Computed values

When a neutral vacant Gd site in Ga6Gd (space group P4/nbm, tetragonal) (Gd-rich) is calculated with r2SCAN, the unrelaxed formation energy is 3.52 eV and the change of net moment is 7.1 μB. When a neutral vacant O site in Cu3Ga2Se6O18 (space group P21/c, monoclinic) (Wyckoff position 4e at (0.02, 0.54, 0.25), O-rich limit) is calculated with r2SCAN, the unrelaxed formation energy is 2.67 eV and the change of net moment is 0.0 μB. We ran r2SCAN+rVV10 on a neutral vacant Te site in Zn2Cd2TeSe3 (space group C2, monoclinic) (Te-rich) and found that its unrelaxed formation energy is 3.99 eV and its change of net moment is 0.0 μB. We ran r2SCAN on a neutral vacant Ga site in GaHf5Sb3 (space group P63/mcm, hexagonal) (Ga-rich) and found that its unrelaxed formation energy is 1.78 eV. When a neutral vacant Fe site in Al12CoFe (space group Amm2, orthorhombic) (Fe-rich) is calculated with r2SCAN, the unrelaxed formation energy is 2.30 eV and the change of net moment is 0.0 μB. When a neutral vacant Ca site in Al9Ir3Ca2 (space group Cmcm, orthorhombic) (Ca-rich) is calculated with r2SCAN, the unrelaxed formation energy is 2.98 eV and the change of net moment is 0.0 μB. We ran r2SCAN on a neutral vacant H site in orthorhombic lithium tetrahydroborate (8d site (0.21, 0.03, 0.42), H-rich conditions) and found that its unrelaxed formation energy is 2.04 eV and its change of net moment is 1 μB. When a neutral vacant O site in monoclinic Nb12O29 (2a position, fractional coordinates 0, 0, 0, oxygen-rich environment) is calculated with r2SCAN, the unrelaxed formation energy is 6.43 eV and the change of net moment is 1.9 μB.